DFT results

In₂Al₂N₃As (space group Pmm2, No. 25) by DFT (PBEsol) -> lowest zone-center optical phonon frequency (negative if imaginary) 66.46 cm-1
NaLiTa2S4 (space group P-3m1), -0.5% biaxial strain in the (0001) plane by DFT (PBEsol) -> lowest zone-center optical phonon frequency (negative if imaginary) 45.63 cm-1
K4STe (space group R-3m) by PET-OMat-S (machine-learned potential) -> lowest zone-center optical phonon frequency (negative if imaginary) 54.03 cm-1, Tr(κL)/3 at room temperature 1.014 W/(m K), lattice thermal conductivity perpendicular to the c axis at room temperature 0.989 W/(m K), c-axis lattice thermal conductivity at room temperature 1.066 W/(m K), average lattice thermal conductivity of the isotopically pure crystal at room temperature 1.018 W/(m K)
SrNiAuAg (space group R3m, No. 160) by DFT (PBEsol) -> lowest zone-center optical phonon frequency (negative if imaginary) 65.80 cm-1
NiAuBi₂ (space group P3̄m1, No. 164) by PET-OMat-S (machine-learned potential) -> lowest zone-center optical phonon frequency (negative if imaginary) 74.70 cm-1
Cu2ZrTe3 (space group C2/m), at 2 GPa by DFT (r2SCAN) -> lowest zone-center optical phonon frequency (negative if imaginary) 43.14 cm-1
CaMg₂H₆ (space group P4/mmm, No. 123), in the SrMg₂H₆ lattice by DFT (r2SCAN) -> lowest zone-center optical phonon frequency (negative if imaginary) 111.5 cm-1
RbYS₂ (space group P6₃/mmc, No. 194) by PET-OMat-S (machine-learned potential) -> lowest zone-center optical phonon frequency (negative if imaginary) 43.59 cm-1
ScZrIn (space group P6₃/mmc, No. 194) by DFT (PBEsol) -> lowest zone-center optical phonon frequency (negative if imaginary) 58.55 cm-1
EuOH (space group R3̄m, No. 166) by MACE-MPA-0 (machine-learned potential) -> lowest zone-center optical phonon frequency (negative if imaginary) 94.84 cm-1
chalcopyrite AgInSe2 (space group I-42d), +1.5% biaxial strain in the (110) plane by DFT (r2SCAN) -> lowest zone-center optical phonon frequency (negative if imaginary) 26.54 cm-1
ZrNbSb (space group I4/mmm, No. 139), (100) biaxial strain, ε = -2% by DFT (r2SCAN) -> lowest zone-center optical phonon frequency (negative if imaginary) 84.39 cm-1